Computed values

Task: estimate the r²SCAN result for a (102)-oriented surface of MgGa2SiN4 (I-42m).
Answer: ionisation energy 5.3 eV

Q: What does r²SCAN give for a (100)-oriented surface of Li2BeCl4 (Pnma)?
A: The ionisation energy is 8.3 eV.